Simulation summary

PET-OMAD-S (machine-learned potential) gives rhombohedral LaPd2Si (R-3m) a lowest ω_opt(Γ) (< 0 if imaginary) of 73.14 cm⁻¹.
r2SCAN predicts that Sc2CuPdAl2 (C2/m) has a lowest ω_opt(Γ) (< 0 if imaginary) of 101.5 cm⁻¹.
PBEsol predicts that orthorhombic CuSnSrZn2 (Imm2) has a lowest ω_opt(Γ) (< 0 if imaginary) of 80.80 cm⁻¹, an electron-phonon interaction constant lambda of 0.486 and an electronic mean free path ℓ at 300 K of 6.905 nm.
rev-vdW-DF2 gives alpha-OPb ([001] axis strained uniaxially by -3%) a lowest ω_opt(Γ) (< 0 if imaginary) of 83.08 cm⁻¹, a lattice thermal conductivity at 300 K, averaged over x, y and z of 6.679 W/(m·K), a κph(300 K) perpendicular to the c axis of 9.184 W/(m·K), a c-axis lattice thermal conductivity at 300 K of 1.669 W/(m·K) and a mean κ_lat of the monoisotopic crystal at T = 300 K of 6.687 W/(m·K). As measured, unstrained OPb (phase not stated) has a thermal conductivity of 2.8 W/(m K) (298 K), a thermal conductivity of 2.77 W/(m K) (ceramic, 310.9 K, bulk density 7.98 g/cm3) and a thermal conductivity of 2.77 W/(m K) (ceramic, 311 K, bulk density 7.98 g/cm3, not fully dense).
PBEsol gives tetragonal Ca2Ge3Ru4SiSr2 (I4mm) a lowest ω_opt(Γ) (< 0 if imaginary) of 99.57 cm⁻¹.
PET-MAD-S 1.6 (machine-learned potential) gives rhombohedral Al5B2N5P2 (R3m) a lowest ω_opt(Γ) (< 0 if imaginary) of 65.72 cm⁻¹.
r2SCAN predicts that trigonal Al3AsNP (P3m1) (at 4 GPa) has a lowest ω_opt(Γ) (< 0 if imaginary) of 81.35 cm⁻¹.
r2SCAN predicts that monoclinic BaCa4O5 (C2/m) has a lowest ω_opt(Γ) (< 0 if imaginary) of 86.64 cm⁻¹.